Calculated properties

Compound & Symmetry & Functional & Lattice constant a [Å] & Lattice constant b [Å] & Lattice constant c [Å] \\
\hline
Cd$_{3}$Hg$_{2}$ZnTe$_{6}$ & P1 & r2SCAN meta-GGA & 4.581 & 9.181 & 10.26 \\